First-principles data

| formula | symmetry | method | energy of formation [eV per atom] |
|---|---|---|---|
| As3Fe4La8N12STi4 | P4mm, tetragonal | r²SCAN | -1.51 |
| Hf2IrAuGe2 | P21/m | r²SCAN | -0.71 |
| FeGeLaO5 | C2/c, monoclinic | r²SCAN | -2.44 |
| BeSn2N2 | Pmc21 | r2SCAN+rVV10 | -0.21 |
| Si3B22C4 | P1 | r²SCAN | -0.05 |
| Cu5MnO13Rh6 | P-6m2, hexagonal | r2SCAN+U | -0.98 |
| KMnTe2 | I-4m2, tetragonal | r2SCANh | -0.78 |
| AgO5SmU | P21/c, monoclinic | r²SCAN | -2.88 |